Simulation summary

crystal; space group; functional; incompressibility [GPa]; experimental value
Hf2Zr4Ni3Pt3Ge6; No. 115; PET-OMat-S (machine-learned potential); 134; -
cubic InN; -; PBEsol+D3; 128; InN (wurtzite, P63mc): bulk modulus 140 GPa (300 K, adiabatic, derived from measured elastic constants)